Q: What does HSE06 give for the vacancy-nitrogen pair (V<sub>O</sub>–N<sub>O</sub>) in hexagonal La<sub>2</sub>O<sub>3</sub> (remark: a level of N_O–v_O may be missing)?
A: The transition level above valence band (0/-1) is 4.32 eV, the transition level below conduction band (0/-1) is 0.99 eV, the transition level above valence band (-1/-2) is 5.14 eV, the transition level below conduction band (-1/-2) is 0.17 eV, the transition level above valence band (-2/-3) is 5.20 eV and the transition level below conduction band (-2/-3) is 0.11 eV.

Task: estimate the r²SCAN with HSE06 band edges result for the zirconium self-interstitial in monoclinic Zr(PO<sub>4</sub>)F (space group C2/c) (remark: further charges may be stable).
Answer: transition level above valence band (+1/0) 5.59 eV and transition level below conduction band (+1/0) 0.54 eV

Q: What does r²SCAN with HSE06 band edges give for beryllium on the aluminum site in rhombohedral magnesium aluminum titanium oxide (MgAl<sub>2</sub>TiO<sub>6</sub>) (space group R3) (3a (0, 0, 0.21))?
A: The transition level above valence band (0/-1) is 1.25 eV and the transition level below conduction band (0/-1) is 3.99 eV.

Task: estimate the DD-RSH-CAM result for a copper vacancy in tetragonal Cu<sub>2</sub>MgSiS<sub>4</sub> (space group I-42m).
Answer: transition level above valence band (0/-1) 0.98 eV and transition level below conduction band (0/-1) 2.76 eV